Formula, Space group, System, Theory, Seebeck coefficient at 900 K and a carrier concentration of 1e+18 cm⁻³ [μV/K], Seebeck coefficient at 900 K and a carrier concentration of 1e+19 cm⁻³ [μV/K], Seebeck coefficient at 900 K and a carrier concentration of 1e+20 cm⁻³ [μV/K], Seebeck coefficient at 900 K and a carrier concentration of 1e+21 cm⁻³ [μV/K]
LaBN₂, "P1̄, No. 2", p-type carriers, r²SCAN with spin–orbit coupling, 778, 579, 382, 190